Computed values

Within HSE, Al2PAs (R-3m) is found to have a calculated band gap of 0.95 eV.